DFT results

Q: What does DFT (PBEsol) give for the band of the rock of CH3 bonded to Si (the highest in wavenumber of 3 such; 3 modes per cell) at the reacting site after the step Si-H* + SiMe3(NMe2) → Si-SiMe3* + HNMe2 on H-passivated Si(111) surface with one H bonded to each top-layer Si (1.2 nm² cell) (remark: not checked against measurements; the product may have lower forms; rough, from few k-points)?
A: The infrared intensity (per cell, summed over both in-plane directions) is 170 km/mol.

Q: What does r2SCAN+rVV10 give for the band of the rock of NH2 bonded to Al (mixed with the Al-N stretch of NH2 bonded to Al; motion of the slab's own bonds; 7 modes per cell) at the reacting site before the step N-H* + HfCl4 → N-HfCl3* + HCl on AlN(10-10) slab with a single H adsorbed on every top-layer N and a single NH2 on every top-layer Al (0.9 nm² cell) (remark: not checked against measurements)?
A: The infrared intensity (per cell, field normal to the surface) is 79 km/mol.

Task: estimate the rev-vdW-DF2 result for the band of the bend of CH bonded to two C and Hf (mixed with the C-C stretch of CH bonded to two C and Hf; the highest in wavenumber of 5 such; 2 modes per cell) at the reacting site after the step N-H* + HfCp(NMe2)3 → N-Hf(C5H5)(NMe2)2* + HNMe2 on β-Si3N4(0001) surface terminated with 6.0 NH2 and 6.0 NH per nm² (1.5 nm² cell) (remark: not checked against measurements; the product may have lower forms).
Answer: infrared intensity (per cell, field normal to the surface) 0.8 km/mol

Q: What does DFT (PBEsol) give for the band of the bend of OH bonded to two Hf (the higher in wavenumber of 2 such; 2 modes per cell) at the reacting site before the step OH* + EtSH → SEt* + H2O on hydroxylated (-111) face of monoclinic-phase HfO2 with singly coordinated OH at 2.3 nm⁻² and bridging OH at 2.3 nm⁻² (1.3 nm² cell) (remark: not checked against measurements)?
A: The infrared intensity (per cell, field normal to the surface) is 0.7 km/mol.

Task: estimate the DFT (PBEsol) result for the band of the rock of CH3 bonded to N (the 3rd highest in wavenumber of 3 such; 4 modes per cell) at the reacting site before the step O-H* + O-Hf(C5H5)(NMe2)2* → (O)2Hf(C5H5)(NMe2)* + HNMe2 (earlier: HfCp(NMe2)3 binds at O-H and loses NMe2 as HNMe2) on amorphous SiO2 surface with 4.1 OH groups per nm² (1.5 nm² cell) (remark: not checked against measurements; one small patch, and a learned potential made the glass).
Answer: infrared intensity (per cell, field normal to the surface) 3.4 km/mol

Q: What does DFT (PBEsol) give for the band of the bend of GeH bonded to three Ge (8 modes per cell) at the reacting site after the step Ge-H* + Hf(NEtMe)4 → Ge-Hf(NEtMe)3* + HNEtMe on Ge(100)-(2×1):H with one H bonded to each Ge of every dimer (1.3 nm² cell) (remark: not checked against measurements; the product may have lower forms)?
A: The infrared intensity (per cell, field normal to the surface) is 1.0 km/mol.

Task: estimate the DFT (PBEsol) result for the band of the Zn-O stretch of OH2 bonded to Zn (mixed with the skeletal bend at Zn bonded to four O; 4 modes per cell) on hydroxylated (10-10) surface of wurtzite ZnO (3.0 terminal OH/nm², 3.0 bridging OH/nm², 3.0 H2O/nm²) (1.3 nm² cell) (remark: not checked against measurements; rough, from few k-points).
Answer: infrared intensity (per cell, summed over both in-plane directions) 170 km/mol

Task: estimate the DFT (PBEsol) result for the band of the bend of CH bonded to three Si (2 modes per cell) at the reacting site after the step SiH4(g) → SiH3* + H* (at an atom of a step's edge and the lower terrace's nearest (bare Si and bare C); with very narrow terraces) on otherwise H-covered 4H-SiC(000-1) with bilayer steps (2.6 nm² cell) (remark: not checked against measurements; the product may have lower forms; rough, from few k-points).
Answer: infrared intensity (per cell, summed over both in-plane directions) 520 km/mol

Task: estimate the rev-vdW-DF2 result for the band of the Ge-H stretch of GeH bonded to Ge and two Si (one mode per cell) at the reacting site before the step Si-H* + Hf(NMe2)4 → Si-Hf(NMe2)3* + HNMe2 on Si0.5Ge0.5(100)-(2×1), with one H on each dimer atom (1.2 nm² cell) (remark: not checked against measurements; one random arrangement of the alloy).
Answer: infrared intensity (per cell, field normal to the surface) 33 km/mol

Q: What does DFT (PBEsol) give for the band of the Ti-Cl stretch of Cl bonded to Mo and Ti (one mode per cell) at the reacting site after the step TiCl4 → TiCl3* + Cl* on clean (110) surface of molybdenum (1.1 nm² cell) (remark: not checked against measurements; the product may have lower forms)?
A: The infrared intensity (per cell, field normal to the surface) is 2.6 km/mol.

Task: estimate the DFT (PBEsol) result for the band of the Al-O stretch of OH bonded to Al (mixed with the motion of the slab's own bonds; one mode per cell) at the reacting site before the step O-H* + SiMe3(NMe2) → O-SiMe3* + HNMe2 on amorphous Al2O3 surface with 7.2 OH groups per nm² (1.1 nm² cell) (remark: not checked against measurements; one small patch, and a learned potential made the glass; rough, from few k-points).
Answer: infrared intensity (per cell, summed over both in-plane directions) 49 km/mol